| Crystal | Symmetry | System | Functional | Remark | Result |
|---|---|---|---|---|---|
| a shorted capacitor of tetragonal (P4mm) BaTiO3 (001) between Rh(001) electrodes | - | 16 cation planes thick, ending in TiO2 below and BaO above, fcc Rh strained to fit the film, abrupt single-domain model, polarized toward the top interface | TASK on r2SCAN+rVV10 geometries | not checked against measurements | E_z in the film (+z along the out-of-plane polarization) 1.0 MV/cm |
| clean (111) surface of copper | - | reaction SiH2I2 → SiH2I* + I* at a full inhibitor layer of aniline (bound by aniline → C6H6N* + ½ H2; 5.4 per nm²), supercell area of 1.48 nm² | optB88-vdW//r2SCAN+rVV10 | not checked against measurements; from a constrained structure, not a true saddle | energy of the transition state with respect to the separated reactants 2.99 eV; activation energy from the adsorbed state 3.43 eV |
| CHOH(ads) → HCO(ads) + H(ads) on Al-terminated γ-TiAl(110) | - | - | harmonic transition-state theory on r2SCAN+rVV10//rev-vdW-DF2 | the same calculation in rev-vdW-DF2 missed its lab check on barriers; the slab's lower magnetic state isn't used | log₁₀ of the forward rate constant k_f (s⁻¹) at 200 °C 9.2; log₁₀ of the forward rate constant k_f (s⁻¹) at 300 °C 9.9; log₁₀ of the forward rate constant k_f (s⁻¹) at 400 °C 10.3; log₁₀(k_−1/s⁻¹), reverse step, per site with θ = 1 for each reacting adsorbate, T = 300 °C -2.1 |
| rock salt Al0.75Sc0.25N with Ca on 2.08% of the cation sites and Hf on 2.08% of the cation sites | - | stress-free, one quasi-random Al34Sc12HfCaN48 cell | DFT-r2SCAN | the same calculation in r2SCAN+rVV10 missed its lab check | total energy relative to the wurtzite structure 207.6 meV per formula unit |
| hexagonal lanthanum(III) oxide | P3̄m1, #164 | V_La center, charge -2, spin 1/2, about Cs symmetry, nucleus: La with 7 O at 2.30 to 2.96 Å, 2.86 Å from the atom with the most spin, mean of 2 alike | PBEsol on HSE06 geometries | this charge is never the stable one; the state is in doubt | Voronoi atomic spin population ρ -0.005 electrons |
| PH₃ on CH₃-passivated amorphous SiO₂ with 4.1 Si-bound CH₃ groups per square nanometre | - | molecular adsorbate, areal density 0.69 nm⁻² | rev-vdW-DF2//r2SCAN+rVV10 | not checked against measurements; one small patch, and a learned potential made the glass | E_ads (negative for stable adsorption) -0.31 eV |
| otherwise H-covered 4H-SiC(0001) with bilayer steps | - | reaction SiH4(g) → SiH3* + H* (dissociative adsorption) at two neighbouring atoms of a step's edge (bare C and bare C), 2.62 nm² cell | HSE06-D3(BJ)//r2SCAN+rVV10 | not checked against measurements | adsorption energy of the reactant before it reacts (negative values mean binding) -0.31 eV; energy of the product relative to the separated reactants -4.21 eV |
| isolated C⁰–Cr⁰ atom pair | - | lowest-energy electronic solution found, vs. two non-interacting atoms | scalar-relativistic LDA | not checked against measurements | V(r = 0.35 Å) 864.3 eV; V(r = 0.4 Å) 620.6 eV; V(r = 0.45 Å) 456.9 eV; V(r = 0.5 Å) 338.3 eV; V(r = 0.6 Å) 182.6 eV; V(r = 0.7 Å) 98.02 eV |
| non-crystalline Si₃N₄ with 4.3 surface NH₂ and 4.3 surface NH per square nanometer | - | reaction [C5HF6O2]* + HfCp(NMe2)3 → NMe2* + [C5HF6O2]Hf(C5H5)(NMe2)2 (HfCp(NMe2)3 = (cyclopentadienyl)tris(dimethylamido)hafnium) at a full inhibitor layer of hexafluoroacetylacetone (enol) (bound by Hhfac + NH2* → C5HO2F6* + NH3; 1.7 per nm²), cell footprint 1.16 nm², gas pressure set to 10 Pa | transition-state theory on HSE06-D3(BJ)//r2SCAN+rVV10 | not checked against measurements; a higher saddle may lie on the way; its edge-sharing tetrahedra may be unusually reactive; one patch of a glass that a learned potential made; the slab has a lower form; with estimated vibrations | log10 of the net rate per site in s⁻¹ at 150 °C, for this reaction in the absence of competing ones -37.9; log10 of the net rate per site in s⁻¹ at 250 °C, for this reaction in the absence of competing ones -31.5; log10 of the net rate per site in s⁻¹ at 350 °C, for this reaction in the absence of competing ones -27.1 |
| amorphous 4:1:1 indium-gallium-zinc oxide | - | In atom (bonded to 6 O at 2.11 to 2.47 Å), pristine structure from quench run 1 | HSE06 on r2SCAN geometries | such values missed their lab check, which had only other elements; a learned potential made the glass | ¹¹⁵In quadrupolar coupling constant C_Q -194 MHz |
| isolated Zr adatom on single-layer MoS₂ | - | - | rev-vdW-DF2 | the same calculation in r2SCAN+rVV10 missed its lab check on barriers; the adatom is metastable, as it's lower once it enters or rearranges the surface; it may sink or react before it hops; assumes that the spin changes freely along the path | hopping diffusion barrier E_hop along the lowest-barrier direction 0.659 eV |
| wurtzite ZnO | P63mc | Ti on Zn's site, in its lowest form at each charge | DFT-HSE06 | not checked against measurements | ΔE_f (q = +2, E_F = E_VBM) at a hydrostatic volume change ΔV/V_0 = -1.5% 104 meV; ΔE_f (q = +2, E_F = E_VBM) at a hydrostatic volume change ΔV/V_0 = +1.5% -105 meV; strain-induced shift in formation energy under -2% in-plane biaxial strain on (001), q = +2, E_F = E_VBM 213 meV; strain-induced shift in formation energy under +2% in-plane biaxial strain on (001), q = +2, E_F = E_VBM -238 meV; formation energy change ΔE_form at the VBM for defect charge +2 (uniaxial stress ∥ [100], -1% strain) 65 meV; formation energy change ΔE_form at the VBM for defect charge +2 (uniaxial stress ∥ [100], +1% strain) 0 meV |
| Bi on Sn's site in free-standing monolayer 1T-SnS2 | - | - | DFT-HSE06 | a lower bound, as the guest's own compounds aren't counted; not checked against measurements | E_f(q = 0), Sn-rich, μ_Bi = μ(solid Bi) 1.64 eV; E_f(q = 0), S-rich, μ_Bi = μ(solid Bi) 0.28 eV |
| hydrogen interstitial (H_i) in a-In-Ga-Zn-O with In:Ga:Zn = 1:3:6 | - | hydroxyl on Ga and Zn (O–metal distances 1.92 and 1.98 Å in that order), charge -1, closest O to H outside the hydroxyl at 1.89 Å | DFT-r2SCAN | a learned potential made the glass; this method's wavenumbers just missed their lab check | O-H stretching mode frequency (harmonic) 3436 cm^-1; length of the O–H bond 0.980 Å; Bader charge of H 0.61 e |
| the aqueous reaction H2O + Hf(OH)3(OAl(OH)2(H2O)) → Al(OH)3(H2O) + Hf(OH)4 | - | undissociated molecules at 1 mol/L in pure water, no explicit solvent | DLPNO-CCSD(T)/CBS//B3LYP-D4 plus ωB97M-V/SMD solvation | checked against only a few measurements | Gibbs free energy of reaction at 25 °C 16.6 kJ/mol |
| F at the Σ5 (310)[001] symmetric tilt grain boundary in fcc Rh | - | one solute atom per 0.91 nm² | DFT-PBEsol | only its sign in r2SCAN was checked against measurements | change in ideal work of separation per segregant atom, Rice-Wang thermodynamic model, segregant at its most favourable site on either fracture surface (negative if embrittling) -2.83 eV |
| baddeleyite (zirconium oxide) | - | (Hᵢ–Oᵢ) defect complex, most stable geometry for each charge state | DFT-r2SCAN | the pair may not be bound; not checked against measurements | lowest principal value of the elastic dipole tensor for q = -3, E_F = E_VBM (positive = expansive) 2.9 eV; median eigenvalue of P_ij for q = -3 and E_F = E_v (positive = lattice expansion) 12.0 eV; maximum principal elastic dipole, charge -3, E_F − E_VBM = 0 (positive for expansion) 16.7 eV |
| amorphous InGaZnO4 with 6.9 OH per nm² | - | C atom (in CH3Ga; bonded to 3 H and Ga) of the adsorbed product of the step O-H* + O-GaMe2* → (O)2GaMe* + CH4 (earlier: GaMe3 binds at O-H and loses Me as CH4), coverage 0.86 per nm² | r2SCAN on r2SCAN+rVV10 geometries | one small patch, and a learned potential made the glass; the surface is metastable, as it has a lower form; the product may have lower forms | Bader atomic charge q(C) in the electronic ground state -0.47 e; atoms-in-molecules (AIM) charge on C with the core vacancy present and its charge counted -1.22 e; adsorbate Bader electron gain in the core-hole state (overstates charge transfer) 0.24 |
| aqueous cleavage of the Si-Si bond of SiH2(OH)-SiH2BH3⁻ (a cluster model of boron-doped silicon) by HF | - | with 3 extra explicit water molecules and 1 M etchant, via an associative route | LC-ωPBE-D3(BJ)/SMD//B3LYP-D4 | this method missed its lab check; in ωB97M-V/SMD it lies below a neighboring minimum, so is no barrier from that side | G(TS1) − ΣG(isolated reactants) at 25 °C (Si–F bond formation and 2 H transfers) 69.2 kJ/mol |
| amorphous In-Ga mixed oxide with a molar In-to-Ga ratio of 1:1 | - | Ga atom (bonded to 4 O; 2.82 Å from the defect) at interstitial H (charge -1; as a hydroxyl; nearest metals Ga at 2.4 Å, In at 2.6 Å, In at 2.7 Å, Ga at 2.8 Å and Ga at 2.9 Å) | DFT-r2SCAN | such values missed their lab check; a learned potential made the glass; the structure isn't a minimum in HSE06; metals trap two of the electrons, and in HSE06 such forms are almost never as stable as charge +1; includes a lasting rearrangement of the glass | gallium-71 quadrupolar coupling C_Q 12.1 MHz; asymmetry parameter η of the electric field gradient tensor 0.73 |
| Si-Si bond cleavage in Si(SiH₃)₂(OH)-SiH₃ (a cluster model of silicon) by HF in aqueous solution | - | with 2 extra explicit water molecules and 1 M etchant, via an associative route | ωB97M-V/SMD//B3LYP-D4 | this method missed its lab check | electronic energy of the pre-reaction complex with respect to the separated reactants -31.3 kJ/mol; electronic energy of the first saddle point (Si–F bond making with 2 H transfers) relative to the separated-reactant asymptote 14.2 kJ/mol; electronic energy of the adduct intermediate relative to the separated reactants 7.8 kJ/mol; electronic energy of the second transition state relative to the separated reactants (Si-Si breaks and 2 H transfers) 50.7 kJ/mol; ΔE_elec of the product complex vs. separated reactants -131.7 kJ/mol |
| 180° polarization domain wall on (112̄0) in wurtzite-structure Al₀.₆₆₇Ga₀.₃₃₃N | - | armchair IDB, one randomly generated alloy supercell, N = 240 sites | PBEsol on r2SCAN+rVV10 geometries | not checked against measurements | domain wall formation energy (DWE) 321 mJ/m²; average barrier to domain-wall displacement by one step with the wall constrained to stay planar 293 mJ/m² |
| the gas-phase ion-pair formation e⁻ + SiHFCl → SiFCl⁺ + H⁻ + e⁻ | - | - | ωB97M-V//ωB97X-D3(BJ) | not checked against measurements | thermochemical threshold E_th(0 K) 11.07 eV |
| hafnium dioxide | Pca2₁, #29 | (V_Hf–V_O) defect complex, most stable geometry for each charge state | DFT-r2SCAN | not checked against measurements | defect relaxation volume in charge state -3 at E_F = E_VBM 6.9 Å^3; relaxation volume ΔV_rel of the -3 charge state, Fermi energy at the conduction band edge 1.5 Å^3 |
| further O atom added to Mo(110) with an existing O coverage of 8.0 atoms nm⁻² | - | A = 1.12 nm² | r2SCAN+rVV10//rev-vdW-DF2 | the same calculation in rev-vdW-DF2 missed its lab check on clean surfaces | formation energy w.r.t. H₂O(g) + H₂(g) -1.45 eV; change in adsorption energy relative to the clean surface (positive = weaker binding) 0.46 eV |
| acid hydrolysis of the Si–N bond in the silicon nitride cluster model Si(NH₂)₂F-NHSiH₃ by H₃O⁺ in aqueous solution | - | 1 further explicit water, etchant at 1 mol/L, an alternative to the lowest path found, associative path | PBE0-D3(BJ)/SMD//B3LYP-D4 | this method missed its lab check; with so few waters the separated reactants lie too high, so the etchant seems too reactive; ωB97M-V's Si-N barriers are far below those from measured etch rates | Gibbs free energy barrier at 25 °C (largest rise from the reactants or any preceding minimum) 73.6 kJ/mol |
| gas-phase protolysis MoO2Cl2 + (CH3)2NNH2 → MoO2(CH3N(CH3)NH)Cl + HCl | - | - | transition-state theory with Eckart tunneling on ωB97M-V//ωB97X-D3(BJ) | this method missed its lab check on rates | common logarithm of the limiting high-pressure reaction probability per collision at 100 °C -8.1; common logarithm of the limiting high-pressure reaction probability per collision at 200 °C -7.7; common logarithm of the limiting high-pressure reaction probability per collision at 300 °C -7.5; common logarithm of the limiting high-pressure reaction probability per collision at 400 °C -7.3 |
| bare RuAl(110) | - | surface Ru atom (bonded to 6 Al and 4 Ru, and to Si of the adsorbate; level with the adsorbate-free surface's top heavy atom) beside reacted SiF4 (split into F3Si (on Ru) and F (on Al and Ru)), coverage 1.00 per nm² | r2SCAN ΔSCF on r2SCAN+rVV10 geometries | its lab check passed, but had no case like this; its calibration, in a metal, may not carry over; other products may be lower | Ru 3d5/2 binding energy (referenced to the Fermi level, calibrated to one measured line) 278.91 eV |
| (111) superlattice composed of the perovskites SrTiO₃ and SrHfO₃ | - | sublayers of 1 and 1 cation planes, respectively, stress-free P21/c structure | DFT-PBEsol | not checked against measurements | lowest zone-centre optical mode frequency (40-atom cell, LO–TO splitting neglected) 66 cm^-1; highest zone-centre optical phonon frequency in the 40-atom cell without LO-TO splitting 816 cm^-1 |
| the reaction HI* + O* → OH* + I* on Ni/Si-terminated NiSi(111) | - | - | harmonic transition-state theory on rev-vdW-DF2 | this method missed its lab check on barriers | log10 of the forward reaction rate per site in s⁻¹ at unit coverages and 200 °C 11.2; log10 of the forward reaction rate per site in s⁻¹ at unit coverages and 300 °C 11.3; log10 of the forward reaction rate per site in s⁻¹ at unit coverages and 400 °C 11.3; log₁₀(k_−1/s⁻¹), reverse step, per site with θ = 1 for each reacting adsorbate, T = 300 °C 0.0 |
| gaseous Cr(vtms)(CO)5 | - | vtms: vinyltrimethylsilane | ωB97M-V//PBE0-D3(BJ) | - | ground-state spin multiplicity, M = 2S + 1 1 |
| SiH2(NMe2)2 adsorbed on Ru(0001), with a quarter layer of O in hcp hollows (2×2) | - | molecular adsorbate, areal density 0.99 nm⁻² | r2SCAN+rVV10 | at best metastable, as a reacted form is lower in r2SCAN+rVV10; a bond of the surface opens | largest change in C-N bond length on adsorption 0.027 Å |